{"compound": "Pd/β-Mo2N(001) (single adatom, clean surface)", "method": "rev-vdW-DF2", "remark": "the same calculation in r2SCAN+rVV10 missed its lab check on metal adatoms", "Eb of the adatom relative to the free atom (negative = bound) [eV]": -4.179}
{"compound": "hydroxylated monoclinic HfO2(-111), with 2.3 terminal OH and 2.3 bridging OH per nm²", "system": "C atom (bonded to 4 C; one of 2 alike) of intact adsorbed 2,2,6,6-tetramethyl-3,5-heptanedione (enol), coverage 0.57 per nm²", "method": "PBEsol ΔSCF on r2SCAN+rVV10 geometries", "remark": "not checked against measurements; at best metastable, as a reacted form is lower", "core-level C 1s binding-energy shift (relative to C bonded to 4 C in gaseous Hthd, a mean over 2 such atoms) [eV]": -0.07}
{"compound": "vitreous InGaZnO4", "system": "reaction In-O + NH3 → In-NH2 + H-O of one molecule with one In-O bond, one typical site: 2.19 Å bond, attacked In with 6 O neighbors, leaving O with 4 In neighbors, angles to the bond 108°, 112° and 139°", "method": "r2SCAN+rVV10", "remark": "not checked against measurements; a learned potential made the glass; the search is unsure in glasses with a metal", "reactant complex energy with respect to the isolated molecule and the empty glass [eV]": 1.10}
{"compound": "dissociation of adsorbed SiH3CH3 into adsorbed SiH2CH3 and H on Cl-covered, Si-terminated tetragonal MoSi2(112) (8.1 Cl nm⁻²)", "system": "cell cross-section 1.24 nm^2", "method": "optB88-vdW//rev-vdW-DF2", "remark": "the same calculation in rev-vdW-DF2 missed its lab check on clean surfaces' barriers; the layer has a lower arrangement that the search missed; the surface itself rearranges; the layer rearranges into a higher form than its reference, and a lower one may exist; may include a further rebuilding of the surface", "TS energy vs. gas-phase reactant [eV]": 1.40}
{"compound": "amorphous multicomponent oxide with In, Ga and Zn cations in a mole ratio of 5:1:6", "system": "O atom (neighbours Zn at 1.94 Å (which has 4 O), Zn at 2.08 Å (5 O), In at 2.12 Å (6 O)), no defects, quench #7, broadening = 1 eV, energy calibrated to expt. ZnO peak", "method": "r2SCAN with half a core hole", "remark": "such values missed their lab check; a learned potential made the glass", "O K-edge XAS peak position (5th of 5 peaks) [eV]": 546.5}
{"compound": "reaction Al(hfac)* → Al* + hfac* on Al-terminated θ-CuAl2(001) precovered with 8.2 F per nm²", "system": "1.83 nm² cell, hfac: hexafluoroacetylacetonate", "method": "harmonic transition-state theory on optB88-vdW//rev-vdW-DF2", "remark": "the same calculation in rev-vdW-DF2 missed its lab check on clean surfaces' barriers; the surface itself rearranges; the barrier may be too high, as the path starts above the reactants' lowest state; the layer rearranges into a higher form than its reference, and a lower one may exist; may include a further rebuilding of the surface", "log10 of the forward rate constant in s⁻¹ at 200 °C": -2.0, "log10 of the forward rate constant in s⁻¹ at 300 °C": 0.6, "log10 of the forward rate constant in s⁻¹ at 400 °C": 2.3}
{"compound": "bare Au(111) surface", "system": "ordered monolayer of the alcohol C8H18O (R-OH → RO* + ½ H2, R = octyl), coverage 5.49 molecules nm⁻², 2 per surface cell", "method": "optB88-vdW on rev-vdW-DF2 geometries", "remark": "not checked against measurements; without the herringbone reconstruction", "monolayer formation energy per molecule from the uncoated substrate and the vapor (negative values favorable) [eV]": -0.06}
{"compound": "Si(001)-2×1 topped by a layer of Ge and otherwise clean", "system": "reaction Ga(C2H5)2* → GaC2H5* + H* + C2H4(g) (β-hydride elimination; the group's β H atom goes to a surface Ge atom that is three or more bonds from its site) at the two atoms of one dimer (Ge-Ga(C2H5)2 and Ge-H), slab area 2.36 nm² per cell", "method": "r2SCAN+rVV10", "remark": "its k-points omit Γ, so the gap may be too wide; the surface rearranged as it relaxed", "vacuum-aligned lowest empty level of the slab after reaction and purge of any gaseous product [eV]": -4.21}
{"compound": "HZO", "space_group": "Pc, no. 7", "system": "nearest-neighbor F_O–Ta_Hf pair, polar orthorhombic phase, Hf and Zr in alternate (001) planes, charge -1, spin 1/2, on the O site with 2 Hf and 2 Zr at a mean 2.19 Å, about C1 symmetry, nucleus: Zr with 6 O at 1.99 to 2.29 Å and 1 F at 2.33 Å, 3.88 Å from the atom with the most spin", "method": "DFT-HSE06", "remark": "this charge is never the stable one", "spin-up minus spin-down electron count in the atom's Voronoi cell [electrons]": 0.012, "spin-up minus spin-down s occupation in the atom's PAW sphere [electrons]": 0.002, "atomic d spin population ρd (PAW sphere) [electrons]": 0.010}
{"compound": "molybdenum", "space_group": "Im-3m, no. 229", "system": "ordered substitutional alloy with Ru occupying 1/16 of the Mo sites, neutral Mo15Ru supercell, space group Pm-3m, uniaxial tension along [100], transverse stresses relaxed", "method": "DFT-r2SCAN", "volumetric strain at a tensile strain of 1% [%]": 0.5, "volumetric strain at a tensile strain of 2.5% [%]": 1.2, "volumetric strain at a tensile strain of 5% [%]": 2.4, "volumetric strain at a tensile strain of 7.5% [%]": 3.4, "volumetric strain at a tensile strain of 10% [%]": 4.3, "volumetric strain at a tensile strain of 11.2% [%]": 4.6}
{"compound": "(100) silicon with a 2×1 dimer reconstruction and every dimer atom singly H-terminated", "system": "etch step (*Si)2(*SiH)Si• + CH3Cl(g) → (*Si)2(*SiH)SiCl + CH3(g) (the dangling bond taking Cl from CH3Cl), supercell cross-section 1.18 nm²", "method": "r2SCAN+rVV10", "r(Si–Cl) (newly formed bond, product) [Å]": 2.08}
{"compound": "WO3", "space_group": "P21/c", "system": "P on O's site, on the 4e site with 2 W neighbours at a mean 1.97 Å", "method": "DFT-HSE06", "remark": "a lower state may be missing; not converged with the cell's size; the host's gap is unsure; not checked against measurements", "charge-state transition level (2+/3+) under the CBM [eV]": 0.24}
{"compound": "gas-phase reaction PtH(CH3)(COD) + AlH3 → PtH2(COD) + AlH2(CH3)", "system": "cod: 1,5-cyclooctadiene", "method": "PBE0-D3(BJ)//ωB97X-D3(BJ)", "remark": "not checked against measurements; one step's saddle wasn't found in DFT", "singlet TS enthalpy at 298 K with respect to the isolated reactants (step 1 of 2) [kJ mol⁻¹]": -70.1}
{"compound": "amorphous In-Ga-Zn oxide (In:Ga:Zn = 3:1:1)", "system": "In atom (bonded to 5 O at 2.12 to 2.22 Å), defect-free, quenched sample 5", "method": "DFT-r2SCAN", "remark": "such values missed their lab check, which had only other elements; a learned potential made the glass", "¹¹⁵In NMR quadrupolar coupling parameter C_Q [MHz]": -197, "electric field gradient asymmetry parameter": 0.57}
{"compound": "β-ZrF4 (-111) surface", "system": "ligand transfer F* + TiCl4 → Cl* + TiFCl3, which hands Cl to a top Zr atom (originally bonded to 6 F), 1.80 nm^2 surface supercell", "method": "r2SCAN+rVV10", "remark": "this method missed its lab check on barriers; a higher saddle may lie on the way", "intrinsic activation energy (relative to the adsorbed reactant) [eV]": 0.24, "ΔETS (relative to the separated reactants) [eV]": -0.27, "reverse activation barrier relative to the adsorbed products [eV]": 0.41, "Ea,overall (largest rise from any state to a later one, incl. desorption) [eV]": 0.74}
{"compound": "H3PO4-assisted hydrolysis of the Si–N bond in the silicon nitride cluster model Si(NH2)2F-NHSiH3 in aqueous solution", "system": "associative alternative to the lowest reaction path identified, at 1 M etchant with 3 more explicit waters", "method": "ωB97M-V/SMD//B3LYP-D4", "remark": "this method missed its lab check; ωB97M-V's Si-N barriers are far below those from measured etch rates", "Gibbs free energy barrier at 25 °C (largest rise from the reactants or any preceding minimum) [kJ mol⁻¹]": 58.0}
{"compound": "the reaction HCHO* → HCO* + H* on Ir(111) precovered with 2.5 Me-amd per nm²", "system": "1.61 nm² cell, Me-amd: N,N'-dimethylacetamidinate", "method": "r2SCAN+rVV10//rev-vdW-DF2", "remark": "the same calculation in rev-vdW-DF2 missed its lab check on clean surfaces' barriers; any barrier to entering the layer is left out", "TS energy vs. gas-phase reactant [eV]": -1.22}
{"compound": "ZrAl3 grown by thermal ALD on Al-terminated ZrAl3(110) in the D0_23 (ZrAl3-type) structure with the pulse sequence ZrF4 → Al(CH3)3", "system": "doses: 10 Pa for 2 s then 100 Pa for 10 s, with 5 s purges", "method": "a mean-field microkinetic model on r2SCAN+rVV10//rev-vdW-DF2 (worse than guessing on published processes)", "remark": "this model missed its lab check; saturation is unsure, as dense layers rebuild the surface; no growth of ZrAl3, with solid C favoured; that may be false, as this functional puts deposition too far uphill; the co-reactant alone keeps depositing its own metal", "net Al loading per cycle at T = 300 °C [atoms/nm²]": 0.77, "net Zr loading per cycle at T = 300 °C [atoms/nm²]": 0.00}
{"compound": "amorphous indium-zinc oxide (1:5 In:Zn)", "system": "O atom (bonded to 4 Zn; 3.20 Å from the defect) at an O vacancy (charge +2; the missing O was bonded to 2 In and 2 Zn; nearest metals Zn at 2.0 Å, In at 2.4 Å, Zn at 2.6 Å, In at 2.9 Å and Zn at 3.3 Å)", "method": "LAK on r2SCAN geometries", "remark": "such values missed their lab check; a learned potential made the glass", "nuclear quadrupole coupling constant C_Q of ¹⁷O [MHz]": -1.47}
{"compound": "gas-phase ligand exchange BBr3 + Al(N(CH3)2)3 → BBr2N(CH3)2 + Al(N(CH3)2)2Br", "method": "transition-state theory with Eckart tunneling on PW6B95-D3(BJ)//ωB97X-D3(BJ)", "remark": "not checked against measurements; in ωB97M-V at 300 °C it's limited by collisions, so only an upper bound; overstated, as the saddle lies below the reactants; the pair may be trapped as a complex", "log10 rate constant (cm3 molecule-1 s-1, 100 °C, high-P limit)": -9.7, "log10 rate constant (cm3 molecule-1 s-1, 200 °C, high-P limit)": -9.6, "log10 rate constant (cm3 molecule-1 s-1, 300 °C, high-P limit)": -9.6, "log10 rate constant (cm3 molecule-1 s-1, 400 °C, high-P limit)": -9.5}
{"compound": "near-interface oxygen vacancy in the HfO2/In-terminated InP(001) stack", "system": "3.3 Å into the amorphous HfO2 from interface 1, the upper cation-terminated (001) face of InP against HfO2, at a site bonded to 4 Hf", "method": "DFT-HSE06", "remark": "one site in one model; one charge is only metastable; not converged with the cell's size; a lower structure may be missing; this method missed its lab check; includes rebonding", "ΔQ = (Σ mi ΔR_i²)^½ between charge states +2 and 0 [amu^½ Å]": 32.0}
{"compound": "a free-standing (001) film of 6 cation layers cut from antipolar orthorhombic (Pbca) Hf0.5Zr0.5O2", "system": "indexed on a 10.0 × 5.2 × 5.1 Å cell, Hf and Zr in alternate planes, bare, doped with 1 Ge for Hf per 53 Å² cell, dopants in the outermost cation layer", "method": "r2SCAN on r2SCAN+rVV10 geometries", "remark": "not checked against measurements", "solution energy E_sol of Ge from rutile-type GeO2, with release of monoclinic HfO2 [eV per Ge]": -0.225, "change in vacuum-level discontinuity on dopant incorporation (surface near the dopants minus remote surface) [eV]": 0.23}
{"compound": "amorphous multicomponent oxide with In, Ga and Zn cations in a mole ratio of 2:3:1", "system": "Ga atom (with a share of the trapped electrons; neighbours O at 1.83, 1.91 and 1.94 Å; nearest metal Ga at 2.43 Å; 2.36 Å from the defect) at an O vacancy holding one H (charge -1; as H on metal; the missing O was bonded to 2 In and 1 Ga; nearest metals In at 1.6 Å, Ga at 2.4 Å, In at 2.4 Å, Ga at 2.8 Å and Zn at 3.1 Å)", "method": "HSE06 on r2SCAN geometries", "remark": "such values missed their lab check; a learned potential made the glass; metals trap two of the electrons, and in HSE06 such forms are almost never as stable as charge +1", "gallium-71 quadrupolar coupling C_Q [MHz]": -18.3, "electric field gradient asymmetry parameter": 0.36}
{"compound": "the gas-phase protolysis TaI5 + PH3 → Ta(PH2)I4 + HI", "method": "ωB97X-D3(BJ)", "d(Ta–P) of the new bond in the first product [Å]": 2.44, "Mayer bond index for the Ta-P bond formed in the first product": 1.24, "Hirshfeld charge q(Ta) in the first product [e]": 0.31, "d(H–I) of the new bond in the second product [Å]": 1.61, "Mayer bond order of the second product's new hydrogen–iodine bond": 0.99}